Calculated properties

Calculations on a (010) slab of AgNaO4Sc2 (C2/m) (6.4 Å film) with LDA yield an E$_{vac}$ − E$_{CBM}$ of 2.4 eV.
Calculations on an atomically thin sheet of ordered GeS$_{0.5}$Se$_{0.5}$ (Pmc2$_1$, no. 26) (2-layer) with LDA yield a cleaving energy of 0.5 J m⁻².